Simulation summary

crystal; method; remark; result
CH3NHCH2(ads) on Ru(0001); optB88-vdW//rev-vdW-DF2; the same calculation in rev-vdW-DF2 missed its lab check; formation energy relative to CH4(g), NH3(g) and H2(g) 0.82 eV
CHCHCHCH(C)O(ads) on Mo(111); r2SCAN+rVV10//rev-vdW-DF2; the same calculation in rev-vdW-DF2 missed its lab check; formation energy relative to CH4(g), H2O(g) and H2(g) 3.96 eV